* HfGa₂CdO₆(101̄0) in #164, 5.9 Å thick film: DFT (PBEsol) surface energy 0.61 J/m2
* AgPt₄(001) in #12, 12.0 Å thick film: r²SCAN+rVV10 (remark: doubtful: it includes the strain energy of another functional's geometry) surface energy 2.43 J/m2
* Ni₈Te(001) in #139, 7.2 Å thick film: DFT (PBEsol) surface energy 2.02 J/m2
* Au₄ZrSc₅(110) in #123, 9.3 Å thick film: SevenNet-l3i5 (machine-learned potential) surface energy 0.74 J/m2
* Ra₂GeO₄(001) in #139, 13.3 Å thick film: DFT (r2SCAN) surface energy 0.27 J/m2
* SnNbTa(100) in #107, 5.3 Å thick film: HISS+SOC (remark: doubtful: it includes the strain energy of another functional's geometry) surface energy 2.50 J/m2
* AlCuIrTi(110) in #216, 10.7 Å thick film: HISS+SOC (remark: doubtful: it includes the strain energy of another functional's geometry) surface energy 1.95 J/m2
* AlCu₂Pd(110) in #216, 6.3 Å thick film: DFT (r2SCAN) surface energy 1.55 J/m2